{"compound": "Ga2Al3", "space_group": "Immm", "system": "(010) surface, 6.2 Å film", "method": "DFT-PBEsol", "surface energy [J/m2]": 0.80}
{"compound": "Mo2W", "space_group": "I4/mmm", "system": "(001) face, thickness t = 9.4 Å", "method": "DFT (LDA)", "remark": "doubtful: it includes the strain energy of another functional's geometry", "surface energy [J/m2]": 3.64}
{"compound": "Sb4Se3Te3", "space_group": "C2/m", "system": "(010) face, thickness t = 4.1 Å", "method": "DFT (LDA)", "remark": "doubtful: it includes the strain energy of another functional's geometry", "surface energy [J/m2]": 0.43}
{"compound": "Mo3Si8W", "space_group": "Immm", "system": "(010) face, thickness t = 7.8 Å", "method": "SevenNet-l3i5 (machine-learned potential)", "surface energy [J/m2]": 1.68}